Calculated properties

Formula  Space group  System  Theory  Result
ordered GeS0.25Se0.25Te0.5 (0 1 0) surface  Cm  4.0 Å slab  HSE06@PBE  EA 3.71 eV
TiMo  No. 12  (110) face, 9.8 Å slab  DFT-LDA  WF 3.99 eV
hafnium oxide  No. 137  (100) face, 7.1 Å slab  DFT-LDA  ionization potential (IP) 6.06 eV
ordered In<sub>0.6</sub>Al<sub>0.4</sub>N  No. 8  -  PET-OMat-S+D3(BJ) (machine-learned potential)  atomic volume 13.4 Å³ per atom
monoclinic niobium ditelluride  -  -  MACE-MPA-0 (machine-learned potential)  enthalpy of formation -0.51 eV/atom
Ca<sub>3</sub>LaSi<sub>8</sub>  No. 115  substitutional Al on the Si site (Al<sub>Si</sub>) (site 1 of 4), x_Al = 6.25%  DFT (PBE)  lattice constant a 4.326 Å; cell parameter along the c axis 13.63 Å; mean dopant–neighbour distance over the 3 closest atoms 2.434 Å; relative change in mean atomic volume 0.274 %
KO<sub>3</sub>Cl  No. 62  (100) face, 13.8 Å slab  HSE06@PBE  EA 0.72 eV
Ge3Si  P-1  neutral Si vacancy (next to 4 Ge), 32-atom cell  DFT (PBE)  calculated gap between the highest occupied and lowest unoccupied levels 0.000 eV